Al2LuYO6 [P-3m1, #164], +2% strain applied along the [1-100] axis by PET-MAD-S 1.6 (machine-learned potential) → volume 11.6 Å³ per atom
Ti2CaBaO6 [Pmm2, #25], biaxially strained by +1.2% in the (100) plane by PBEsol+U → calculated smallest direct gap 2.959 eV